## Br-passivated 2×1 Si(100) surface with each dimer atom capped by a single Br, one impact of a neutral 25 eV Ar atom, incident along the normal, aimed at a point 0.1 Å from the highest atom, which is Br, on a line that passes 0.10 Å from Br 2.1 Å above the top and 0.70 Å from Si at the top, slab at 0 K
r²SCAN molecular dynamics results
remark: not checked against measurements; one trajectory, not a mean
kinetic energy of the reflected Ar: 4.60 eV
share of its energy that the reflected Ar keeps: 18.4 %
exit angle of the reflected Ar (from the normal): 13 degrees
scattering angle of the reflected Ar (from its incident direction): 167 degrees